Computed values

| Formula | Space group | System | Theory | Remark | Result |
|---|---|---|---|---|---|
| La3YAl8 | P3m1 | - | DFT-PBEsol | - | volume 21.4 Å³ per atom |
| zincblende SiGe | - | - | GFN1-xTB (tight binding) | - | volume 23.1 Å³ per atom |
| intermetallic Ca6PtAg | Amm2 | - | DFT (LDA) | doubtful: it includes the strain energy of another functional's geometry | E_f -0.37 eV per atom |
| intermetallic Mo4Cu3Pt | Fmm2 | - | DFT-PBEsol | - | D(E) averaged from about 0.2 eV below to about 0.2 eV above EF 0.694 states/eV per atom |
| hafnium zirconium titanium silicide Hf2ZrTiSi2 | Fmm2 | - | DFT-r2SCAN | - | calculated density 8.470 g/cm³; mean nearest-neighbour distance 2.696 angstrom; cell parameter a 5.143 angstrom; b-axis length 9.147 angstrom; unit-cell parameter c 9.207 angstrom; avg. NN distance at the Ti site (15 neighbors) 3.137 angstrom |
| Cs2HfCl4Br2 | I4/mmm | - | DFT-PBEsol | - | elastic constant C44 6.98 GPa; ω_max(Γ) of the simulation cell 305.2 1/cm; ν (Hill average) 0.267; longitudinal wave speed cL in a polycrystal 2.103 km/s; speed of sound (shear waves, polycrystal) 1.187 km/s; Debye temperature derived from elastic moduli 123.4 K |
| indium gallium aluminum phosphide In2GaAl3P6 | C222 | - | BEEF-vdW | doubtful: it includes the strain energy of another functional's geometry | E_f -0.45 eV per atom |
| intermetallic TiPd2Cu | I4/mmm | lattice parameters set to HfPd2Cu values | DFT-PBEsol | - | intrinsic resistivity at 300 K 14.9 μΩ-cm |